First-principles data

r2SCAN predicts that UAsTe in I4/mmm, no. 139 has a formation energy per atom of -1.02 eV atom⁻¹.